Calculations on HgCd4Se5 (R3m) with MGGAC yield a harmonic average of the effective mass of holes over crystal directions of 0.331 m₀.

Calculations on PdRb2Cl3I (Amm2) with DFT (r2SCAN) (remark: doubtful) yield a harmonic average of the effective mass of holes over crystal directions of 2.009 m₀.

With DFT (r2SCAN), we obtain for PbGeSn4S4TeSe (Cm) a harmonic average of the effective mass of holes over crystal directions of 0.281 m₀.

Calculations on GaPt2Ti2Sb (I-42d) with rev-vdW-DF2 yield a harmonic average of the effective mass of holes over crystal directions of 0.851 m₀.

Calculations on RhIrSr6C6P4N2 (Pm) with rev-vdW-DF2 (remark: doubtful: the gap is so narrow that the bands may be inverted) yield a harmonic average of the effective mass of holes over crystal directions of 0.636 m₀.

With DFT-PBEsol, we obtain for Sn4Ca4SrBa3 (Pm) (remark: doubtful: the gap is so narrow that the bands may be inverted) a harmonic average of the effective mass of holes over crystal directions of 0.411 m₀.

With DFT (LDA), we obtain for Pb2SrTe3 (Immm) a harmonic average of the effective mass of holes over crystal directions of 0.167 m₀.

Calculations on SrSiAs2O8 (C2/m) with DFT (r2SCAN) (remark: doubtful) yield a harmonic average of the effective mass of holes over crystal directions of 1.997 m₀.